DFT results

Compound; Symmetry; System; Functional; Remark; Result
Br6K3La(11-20); R-3, #148; 4.1 Å thick; GGA-PBEsol; -; electron affinity 3.37 eV
HfSnS2Te2; Cm; Sb substituting for Te (site 3 of 3), 1 in 12; PET-OMat-S (machine-learned potential); -; substitution energy 0.90 eV
calcium triphosphide (CaP3); -; film with its surfaces parallel to the (110) planes, ≈11 Å thick, P → As substitution at the outermost P sites; vdW-DF2; -; work function 4.13 eV
Cu2S3Zr; P21/m, #11; -; r²SCAN+D3(BJ); -; mean electron effective mass 0.77 m_e
C4Ge4Si3Sn5; Cm, #8; -; LDA; doubtful: it includes the strain energy of another functional's geometry; formation energy 0.39 eV/atom
AsMnS2Se2; P-1, #2; -; mBEEF; -; "density of states within about 0.4 eV of the Fermi level 0.226 states/eV per atom; spin polarisation near the Fermi level -1.25 %; largest spin moment on one atom 3.090 μB"
half-Heusler BiHoNi; -; -; r²SCAN; -; "density of states within about 0.2 eV of the Fermi level 2.603 states/eV per atom; mean Fermi velocity 0.765 10⁵ m/s; spin polarisation near the Fermi level -86.20 %; largest spin moment on one atom 3.616 μB"
Cr5V(010); Cmmm, #65; 12.0 Å thick; r²SCAN; -; work function 4.87 eV